Calculated properties

Crystal; Symmetry; Case; Method; Result
purple plague (Al₂Au); Fm3̄m; Si substituting for Al, 1 out of 16; rSCAN; DOS near E_F (about ±0.4 eV) 0.266 states/eV per atom
Hf₃N₃Zr; R3m; -; GGA-PBEsol; cell volume per atom 13.1 A^3/atom
Al₄TaTi(010) surface; Cmcm; thickness t = 12.2 Å; r2SCAN+SOC; surface formation energy 1.87 J/m²
Al₂GeMgN₄; I4̄2m; -; PET-OMat-S (machine-learned potential); cell volume per atom 11.3 A^3/atom